Simulation summary

When RhTi2(001) surface in I4/mmm (19.4 Å thick layer) is calculated with HSE06, the E_vac − EF is 4.4 eV.
We ran r2SCAN on Hf4Sb2AsP(11-20) surface in P-3m1 (3.8 Å thick layer) and found that its E_vac − EF is 4.5 eV.
We ran HSE06 on Au3Ge2(110) surface in P-1 (8.9 Å thick layer) and found that its E_vac − EF is 4.8 eV.
When the (11-20) surface of beta-Nb2C in P-31m (5.4 Å film) is calculated with PBEsol, the E_vac − EF is 3.5 eV.
We ran vdW-DF on AlPd2Sr(010) surface in Pmmn (13.7 Å thick layer) and found that its E_vac − EF is 3.3 eV.
When InCuAgSc(110) surface in F-43m (6.9 Å thick layer) is calculated with r2SCAN, the E_vac − EF is 4.2 eV.
We ran LDA on Y4SiAs2Se(100) surface in I-4m2 (11.5 Å thick layer) and found that its E_vac − EF is 4.2 eV.
When a film, in (100) orientation, of IrSr2O3 (ca. 7 Å thick, in the ordered crystal's own setting) is calculated with PBEsol, the E_vac − EF is 2.5 eV.
When Pt2CoFe(100) surface in I4/mmm (3.8 Å thick layer) is calculated with BEEF-vdW, the E_vac − EF is 5.2 eV.
When a film, in (001) orientation, of CrW (approximately 13 Å thick, {110} in cubic notation) is calculated with r2SCAN, the E_vac − EF is 4.9 eV.
We ran SG4 on CuBaTeO6(11-20) surface in P312 (5.1 Å thick layer) and found that its E_vac − EF is 6.8 eV.
We ran r2SCAN+D4 on InAg2(001) surface in Pnma (13.2 Å thick layer) and found that its E_vac − EF is 4.2 eV.
When chlorine replacing tellurium (3-fold site) in a sheet of arsenic tritelluride (As2Te3) (x_Cl = 8.33%) is calculated with HSE06 (remark: doubtful), the E_vac − EF is 4.5 eV.
When GaPd2Ba(11-20) surface in P63/mmc (8.8 Å thick layer) is calculated with r2SCAN+SOC, the E_vac − EF is 3.0 eV.
When the (11-20) surface of Hf2Ta2CN3 in P-3m1 (7.7 Å film) is calculated with HSE06, the E_vac − EF is 4.2 eV.
We ran TM on a sheet of Hf4Se5Te3 in Pm (2 layers) and found that its E_vac − EF is 5.0 eV.
We ran r2SCAN+rVV10 on ZnPt4Sc5(110) surface in P4/mmm (9.4 Å thick layer) and found that its E_vac − EF is 3.8 eV.
We ran optB86b-vdW on a 2D sheet of CuAsSe2 in Pnma (2L) and found that its E_vac − EF is 4.7 eV.
When Ag2PtY(100) surface in I4/mmm (6.0 Å thick layer) is calculated with PBEsol, the E_vac − EF is 4.1 eV.
We ran LDA on a sheet of ZrSeTe in Cm (2 layers) and found that its E_vac − EF is 5.2 eV.
We ran PBEsol on PtMo2Nb(110) surface in Ama2 (6.1 Å thick layer) and found that its E_vac − EF is 4.3 eV.
We ran PBEsol on a (110) film of Sc2Au3Ag (about 12 Å thick, with Cu for the outermost Ag) and found that its E_vac − EF is 4.2 eV.
We ran mTASK on Al3CoRu2(101) surface in P4/mmm (11.1 Å thick layer) (remark: doubtful: the cells may be in different spin or electronic states, so their differences needn't come from the stated change) and found that its E_vac − EF is 3.5 eV.
We ran rMS-RPBEl on PtIrMg4Si2(11-20) surface in P-6m2 (6.3 Å thick layer) and found that its E_vac − EF is 4.0 eV.
We ran PBEsol on the (10-10) surface of MoPd5 in P-62m (8.3 Å film) and found that its E_vac − EF is 4.9 eV.
We ran PBEsol on MoZrHf(100) surface in I4mm (8.4 Å thick layer) and found that its E_vac − EF is 3.4 eV.
When Al2Ta3ZrC2(11-20) surface in P3m1 (7.8 Å thick layer) is calculated with HISS, the E_vac − EF is 3.4 eV.
When Al4Cu2Ag(100) surface in I4mm (6.9 Å thick layer) is calculated with r2SCAN (remark: doubtful: the cell's symmetry or starting geometry may have kept it from a lower structure), the E_vac − EF is 4.1 eV.
When a (010) film of CuP4 (about 7 Å thick) is calculated with HSE06, the E_vac − EF is 5.3 eV.
We ran r2SCAN+rVV10 on Sc7Ge2Te2(010) surface in Imm2 (6.9 Å thick layer) and found that its E_vac − EF is 4.0 eV.
When the (001) surface of Pt2Pd5 in C2/m (6.1 Å film) is calculated with r2SCAN, the E_vac − EF is 4.8 eV.
When orthorhombic platinum silicide(110) surface (4.5 Å thick layer) is calculated with HSE06, the E_vac − EF is 5.1 eV. As measured, PtSi (Pnma) has a work function of 5.4 eV (approximate mid-value of reported values).